ωB97X-D3(BJ) predicts that the reactant complex of the gas-phase abstraction Mo(PhEt)2 + H → Mo(cyclo[C(CH2CH2)CHCHCHCHCH])(PhEt) + H2 (doublet; PhEt: ethylbenzene) has an entropy at 298 K and 1 bar relative to the separated reactants of -61.2 J/(mol K).